DFT results

We ran PET-OMat-S+D3(BJ) (machine-learned potential) on a 2D sheet of HfSn2S2Se4 in C2/m (1L) and found that its cleavage energy is 0.34 J/m2.
We ran MACE-MPA-0+D3(BJ) (machine-learned potential) on a 2D sheet of SnWMoS6 in Cm (1L) and found that its cleavage energy is 0.39 J/m2.
We ran LDA on a sheet of Co2Te2ClBr in Pmm2 (2 layers) and found that its cleavage energy is 0.36 J/m2.
When a 2D sheet of Ag2RhCl6 in R-3 (1L) is calculated with rVV10, the cleavage energy is 0.32 J/m2.
When a 2D sheet of SiP in R-3m (1L) is calculated with r²SCAN+D3(BJ), the cleavage energy is 0.32 J/m2.
When a sheet of WMo2S6 in Cm (2 layers) is calculated with r²SCAN+D3(BJ), the cleavage energy is 0.47 J/m2.
We ran rev-vdW-DF2 on a sheet of Hf3TaSe8 in P2/m (2 layers) and found that its cleavage energy is 0.39 J/m2.
When a 2D sheet of TiS2 in C2/m (N = 2 layers) is calculated with LDA, the cleavage energy is 0.37 J/m2.
When a 2D sheet of CuAsF5 in C2/c (1L) is calculated with SevenNet-0+D3(BJ) (machine-learned potential) (remark: not the ground state), the cleavage energy is 0.29 J/m2.
We ran PET-OMat-S+D3(BJ) (machine-learned potential) on a 2D sheet of Sb2S3 in P-1 (1L) (remark: doubtful: it relaxed to a cell whose proportions differ from the given one's by over 8%) and found that its cleavage energy is 0.39 J/m2.
We ran rVV10 on a 2D sheet of Hf2TiTe6 in C2/m (N = 2 layers) and found that its cleavage energy is 0.40 J/m2.
We ran r²SCAN+rVV10+SOC on a sheet of Zr2TaSe6 in R-3 (2 layers) and found that its cleavage energy is 0.36 J/m2.
We ran r²SCAN+rVV10 on a 2D sheet of P2WO8 in P-3m1 (1L) and found that its cleavage energy is 0.89 J/m2.
We ran rVV10 on a 2D sheet of GeTe in P3m1 (N = 3 layers) and found that its cleavage energy is 0.49 J/m2.
When a sheet of TaWS3Se in Cm (2 layers) is calculated with rVV10, the cleavage energy is 0.50 J/m2.
We ran PET-OMAD-S+D3(BJ) (machine-learned potential) on a sheet of ZrPtSSe3 in Pm (3 layers) and found that its cleavage energy is 0.84 J/m2.